Calculated properties

HSE06 + spin-orbit coupling gives holes in Sr2Pd3P3 in Immm a Seebeck coefficient α for a doping density of 1e+18/cm³ at 300 K of 0 μV K⁻¹, a Seebeck coefficient α for a doping density of 1e+19/cm³ at 300 K of 0 μV K⁻¹, a Seebeck coefficient α for a doping density of 1e+20/cm³ at 300 K of -1 μV K⁻¹ and a Seebeck coefficient α for a doping density of 1e+21/cm³ at 300 K of -4 μV K⁻¹.
r²SCAN + spin-orbit coupling predicts that holes in cubic RhAsSe in P2₁3 (remark: The undoped crystal's own electrons and holes change the coefficient by 10 μV/K or more up to 10¹⁸ per cm³ at 900 K, and the second set's often at heavier doping and lower temperature too. Those values hang on the gap, and on giving electrons and holes the same relaxation time. r2SCAN usually makes a gap too narrow. HSE06 gives these bands a gap of 1.47 eV) has a Seebeck coefficient α for a doping density of 1e+18/cm³ at 300 K of 589 μV K⁻¹, a Seebeck coefficient α for a doping density of 1e+19/cm³ at 300 K of 392 μV K⁻¹, a Seebeck coefficient α for a doping density of 1e+20/cm³ at 300 K of 204 μV K⁻¹ and a Seebeck coefficient α for a doping density of 1e+21/cm³ at 300 K of 61 μV K⁻¹.
r²SCAN + spin-orbit coupling predicts that holes in monoclinic InF₂ in C2/c has a Seebeck coefficient α for a doping density of 1e+18/cm³ at 300 K of 568 μV K⁻¹, a Seebeck coefficient α for a doping density of 1e+19/cm³ at 300 K of 371 μV K⁻¹, a Seebeck coefficient α for a doping density of 1e+20/cm³ at 300 K of 184 μV K⁻¹ and a Seebeck coefficient α for a doping density of 1e+21/cm³ at 300 K of 41 μV K⁻¹.
HSE06 + spin-orbit coupling predicts that holes in calciotantite (Ta₄CaO₁₁) has a Seebeck coefficient α for a doping density of 1e+18/cm³ at 300 K of 535 μV K⁻¹, a Seebeck coefficient α for a doping density of 1e+19/cm³ at 300 K of 340 μV K⁻¹, a Seebeck coefficient α for a doping density of 1e+20/cm³ at 300 K of 172 μV K⁻¹ and a Seebeck coefficient α for a doping density of 1e+21/cm³ at 300 K of 92 μV K⁻¹.
r²SCAN + spin-orbit coupling gives holes in triclinic ordered Ge₀.₁₈₇₅Si₀.₈₁₂₅ in P1 (remark: The undoped crystal's own electrons and holes change the coefficient by 10 μV/K or more up to 10¹⁹ per cm³ at 900 K, and the second set's often at heavier doping and lower temperature too. Those values hang on the gap, and on giving electrons and holes the same relaxation time. r2SCAN usually makes a gap too narrow. HSE06 gives these bands a gap of 1.06 eV) a Seebeck coefficient α for a doping density of 1e+18/cm³ at 300 K of 480 μV K⁻¹, a Seebeck coefficient α for a doping density of 1e+19/cm³ at 300 K of 290 μV K⁻¹, a Seebeck coefficient α for a doping density of 1e+20/cm³ at 300 K of 130 μV K⁻¹ and a Seebeck coefficient α for a doping density of 1e+21/cm³ at 300 K of 30 μV K⁻¹.
HSE06 + spin-orbit coupling gives electrons in Y4C7 in P21/c a Seebeck coefficient α for a doping density of 1e+18/cm³ at 300 K of -571 μV K⁻¹, a Seebeck coefficient α for a doping density of 1e+19/cm³ at 300 K of -375 μV K⁻¹, a Seebeck coefficient α for a doping density of 1e+20/cm³ at 300 K of -193 μV K⁻¹ and a Seebeck coefficient α for a doping density of 1e+21/cm³ at 300 K of -56 μV K⁻¹.
HSE06 gives holes in rhombohedral ErKS₂ in R-3m a Seebeck coefficient α for a doping density of 1e+18/cm³ at 300 K of 558 μV K⁻¹, a Seebeck coefficient α for a doping density of 1e+19/cm³ at 300 K of 361 μV K⁻¹, a Seebeck coefficient α for a doping density of 1e+20/cm³ at 300 K of 178 μV K⁻¹ and a Seebeck coefficient α for a doping density of 1e+21/cm³ at 300 K of 42 μV K⁻¹.
r²SCAN + spin-orbit coupling predicts that electrons in cubic ordered CdTe₀.₂₅Se₀.₇₅ in P-43m has a Seebeck coefficient α for a doping density of 1e+18/cm³ at 300 K of -197 μV K⁻¹ and a Seebeck coefficient α for a doping density of 1e+19/cm³ at 300 K of -65 μV K⁻¹.
HSE06 + spin-orbit coupling gives electrons in trigonal HfP₂O₆F₂ in P-3m1 a Seebeck coefficient α for a doping density of 1e+18/cm³ at 300 K of -547 μV K⁻¹, a Seebeck coefficient α for a doping density of 1e+19/cm³ at 300 K of -350 μV K⁻¹, a Seebeck coefficient α for a doping density of 1e+20/cm³ at 300 K of -169 μV K⁻¹ and a Seebeck coefficient α for a doping density of 1e+21/cm³ at 300 K of -34 μV K⁻¹.
HSE06 + spin-orbit coupling predicts that electrons in tetragonal Hg₂CuBS₄ in I-4 has a Seebeck coefficient α for a doping density of 1e+18/cm³ at 300 K of -271 μV K⁻¹, a Seebeck coefficient α for a doping density of 1e+19/cm³ at 300 K of -108 μV K⁻¹ and a Seebeck coefficient α for a doping density of 1e+20/cm³ at 300 K of -32 μV K⁻¹.
r²SCAN + spin-orbit coupling predicts that electrons in trigonal Sc₂TeO₆ (scandium tellurate) in P321 has a Seebeck coefficient α for a doping density of 1e+18/cm³ at 300 K of -491 μV K⁻¹, a Seebeck coefficient α for a doping density of 1e+19/cm³ at 300 K of -295 μV K⁻¹, a Seebeck coefficient α for a doping density of 1e+20/cm³ at 300 K of -122 μV K⁻¹ and a Seebeck coefficient α for a doping density of 1e+21/cm³ at 300 K of -35 μV K⁻¹.
r²SCAN + spin-orbit coupling gives electrons in orthorhombic HfPbS₃ in Pnma a Seebeck coefficient α for a doping density of 1e+18/cm³ at 300 K of -574 μV K⁻¹, a Seebeck coefficient α for a doping density of 1e+19/cm³ at 300 K of -377 μV K⁻¹, a Seebeck coefficient α for a doping density of 1e+20/cm³ at 300 K of -187 μV K⁻¹ and a Seebeck coefficient α for a doping density of 1e+21/cm³ at 300 K of -60 μV K⁻¹.